monoclinic Cd4MgBeSe5Te (Cm, no. 8) was studied in PET-OMat-S (machine-learned potential), where its average volume per atom equals 28.1 Å³/atom.
cubic V4GeSn3 (P-43m, no. 215) was studied in mBEEF (remark: not the ground state), where its average volume per atom equals 29.1 Å³/atom.
tetragonal LaPtSi (I41md, no. 109) was studied in vdW-DF-cx, where its average volume per atom equals 21.9 Å³/atom.
trigonal Zn2SSe (P3m1, no. 156) was studied in r2SCAN, where its average volume per atom equals 21.1 Å³/atom.
Within PBEsol, tetragonal BaGaAlSe4 (P4/nbm, no. 125) is found to have an average volume per atom of 28.0 Å³/atom.
orthorhombic Ti2CSi (Imm2, no. 44) was studied in HSE06, where its average volume per atom equals 12.1 Å³/atom.
tetragonal Hg2STe (I-42d, no. 122) was studied in LDA, where its average volume per atom equals 27.8 Å³/atom.
Within PBEsol, tetragonal barium metatantalate (P4/mmm, no. 123) is found to have an average volume per atom of 14.0 Å³/atom.
Within BEEF-vdW, orthorhombic GeMo3C3Sn (Amm2, no. 38) is found to have an average volume per atom of 16.2 Å³/atom.
Within vdW-DF2, rhombohedral Na3Ag3Sb2 (R-3m, no. 166) (uniaxial [0001] strain of -1%) is found to have an average volume per atom of 28.3 Å³/atom.
hexagonal NaGeP (P63mc, no. 186) was studied in PET-OMAD-S (machine-learned potential), where its average volume per atom equals 21.3 Å³/atom.
trigonal PbGe5Si2 (P3m1, no. 156) was studied in PBEsol, where its average volume per atom equals 23.9 Å³/atom.
Within PBEsol, orthorhombic Li4CuNBrCl (Imm2, no. 44) is found to have an average volume per atom of 16.0 Å³/atom.
rhombohedral Rb2AuF (R-3m, no. 166) was studied in SevenNet-l3i5 (machine-learned potential), where its average volume per atom equals 33.8 Å³/atom.
Within HSE06, cubic Ba2AlBiO6 (Fm-3m, no. 225) is found to have an average volume per atom of 13.3 Å³/atom.
Within PET-MAD-S 1.6 (machine-learned potential), tetragonal BaCaPt2N2 (P-4m2, no. 115) is found to have an average volume per atom of 18.9 Å³/atom.